{"compound": "reaction Mo(acac)3(g) + 9/2 N2H4(g) → Mo(s) + 9 HCN(g) + 6 CO(g) + 15 H2(g)", "system": "acac: acetylacetonate", "method": "ωB97M-V with measured sublimation enthalpies", "remark": "this method missed its lab check", "298 K reaction enthalpy [eV]": 14.93}